Simulation summary

## trigonal PbAlRuO6 (lead aluminum ruthenium oxide) [No. 163]
DFT-r2SCAN results
formation energy from the elements: -1.65 eV atom⁻¹

## rhombohedral KTl2PrI6 (potassium thallium praseodymium iodide) [No. 146]
r2SCAN+rVV10 results
formation energy from the elements: -1.25 eV atom⁻¹

## tetragonal Pd-Pt-In compound PdPt6In [No. 123]
DFT-r2SCAN results
formation energy from the elements: -0.23 eV atom⁻¹

## orthorhombic Zr-Fe-Al compound Zr5Fe6Al [No. 71]
DFT-r2SCAN results
formation energy from the elements: -0.06 eV atom⁻¹

## SrYCuS3 [Cmcm]
DFT-r2SCAN results
formation energy from the elements: -1.95 eV atom⁻¹

## rhombohedral Y-Fe-Co-Ni compound Y3Fe2CoNi6 [No. 166]
DFT-r2SCAN results
formation energy from the elements: -0.25 eV atom⁻¹

## Cr3CoNi12 [P4/mmm]
DFT-r2SCAN results
formation energy from the elements: 0.03 eV atom⁻¹

## orthorhombic Zr-Pd-Zn compound ZrPdZn [No. 71]
DFT-r2SCAN results
formation energy from the elements: -0.58 eV atom⁻¹

## Mn2IrGa [P4/mmm]
DFT-r2SCAN results
formation energy from the elements: -0.42 eV atom⁻¹

## monoclinic AgGeF6 [No. 12]
r2SCAN+rVV10 results
formation energy from the elements: -2.15 eV atom⁻¹

## USnN [P4/nmm]
DFT-r2SCAN results
formation energy from the elements: -1.10 eV atom⁻¹

## NdFeGe2 [P-1]
DFT-r2SCAN results
formation energy from the elements: -0.52 eV atom⁻¹

## Mg2Ni3Zn [R-3m]
DFT-r2SCAN results
formation energy from the elements: -0.21 eV atom⁻¹

## orthorhombic Sr4Zn3Ge (strontium zinc germanide) [No. 25]
DFT-r2SCAN results
formation energy from the elements: -0.34 eV atom⁻¹

## orthorhombic Ti-Ta-Mo compound Ti2TaMo3 [No. 65]
DFT-r2SCAN results
formation energy from the elements: -0.06 eV atom⁻¹

## tetragonal HoRu2Ge2 (holmium ruthenium germanide) [No. 139]
DFT-r2SCAN results
formation energy from the elements: -0.70 eV atom⁻¹